DFT results

crystal & symmetry & system & method & eQV_zz/h (⁶⁷Zn) [MHz] & Voronoi spin population of the atom [electrons] \\
\hline
wurtzite zinc oxide & P6$_3$mc & Rh$_\text{Zn}$ defect, charge +1, spin 1, about C3v symmetry, nucleus: Zn with 4 O at 1.96 to 1.97 Å, 3.34 Å from the atom with the most spin, mean of 6 alike & PBEsol on HSE06 geometries & 6.78 & 0.013 \\